First-principles data

GaZnTi6 [#200] | r2SCAN | total magnetic moment per atom: 0.00 μ_B/atom
FeRh14Zn [Amm2] | r2SCAN | total magnetic moment per atom: 0.00 μ_B/atom
SnNpLi2Br8 [#2] | r²SCAN+rVV10 | total magnetic moment per atom: 0.25 μ_B/atom
Ti3Cr2La2Ba3O15 [#65] | r²SCAN+U | total magnetic moment per atom: 0.00 μ_B/atom
RhSr5 [#62] | r2SCAN | total magnetic moment per atom: 0.04 μ_B/atom
BiCu2O6P [#62] | r2SCAN | total magnetic moment per atom: 0.00 μ_B/atom
Al5V2Zr [#139] | r2SCAN | total magnetic moment per atom: 0.00 μ_B/atom
GaTi6Sb [#38] | r2SCAN | total magnetic moment per atom: 0.00 μ_B/atom
GaFeCaO4 [#63] | r²SCAN+U | total magnetic moment per atom: 0.00 μ_B/atom
CrSrKO4 [#62] | r²SCAN+U | total magnetic moment per atom: 0.14 μ_B/atom
Mn2TlCs3I8 [#164] | r²SCAN+U+rVV10 | total magnetic moment per atom: 0.00 μ_B/atom
C6H4CuN2O10 [C2/c] | r²SCAN+rVV10 | total magnetic moment per atom: 0.04 μ_B/atom
Y4C [#164] | r2SCAN | total magnetic moment per atom: 0.32 μ_B/atom
Sn2UNaS6 [#146] | r²SCAN+rVV10 | total magnetic moment per atom: 0.10 μ_B/atom
TaK2F8 [#2] | r2SCAN | total magnetic moment per atom: 0.09 μ_B/atom
V2Co2SrO8 [#110] | r²SCAN+U | total magnetic moment per atom: 0.00 μ_B/atom